Formula & Symmetry & System & Method & Mean relative bond-length change Δd/d_0 on relaxing the ideal bulk-truncated structure [%] & max. NW cross-sectional width (nucleus to nucleus) [Å] \\
\hline
Ni & #225 & freestanding nanowire (growth direction [110], diameter 0.99 nm), 18 atoms per period & PBEsol & -1.2 & 9.1 \\